DFT results

- monoclinic HfO2 (P2_1/c), interstitial N atom (N_i), charge 0, spin 1/2, about C1 symmetry, nucleus: Hf with 7 O at 2.07 to 2.30 Å and 1 N at 2.21 Å, 2.21 Å from the atom with the most spin: PBEsol on HSE06 geometries site spin magnetisation (Voronoi-cell integration) -0.005 electrons
- beta-Si3N4, H–Si defect pair (H_i–Si_N), charge +1, spin 1/2, on the N site with 3 Si at a mean 1.74 Å, about Cs symmetry, nucleus: Si with 1 H at 1.47 Å and 3 Si at 2.19 to 2.36 Å, part of the defect and with the most spin: PBEsol on HSE06 geometries (remark: this charge is never the stable one) site spin magnetisation (Voronoi-cell integration) 0.347 electrons
- 4H-SiC, O–F defect pair (O_i–F_i), 4H polytype, charge 0, spin 1/2, about Cs symmetry, nucleus: Si with 4 C at 1.85 to 1.89 Å, 1.85 Å from the atom with the most spin, mean of 2 alike: PBEsol on HSE06 geometries (remark: this charge is never the stable one) site spin magnetisation (Voronoi-cell integration) 0.012 electrons
- diamond cubic Si (Fd-3m), vacancy of Si next to interstitial O, charge -1, spin 1/2, about C2v symmetry, nucleus: Si with 4 Si at 2.35 to 2.36 Å, 3.94 Å from the atom with the most spin, mean of 4 alike: r2SCAN on HSE06 geometries site spin magnetisation (Voronoi-cell integration) 0.018 electrons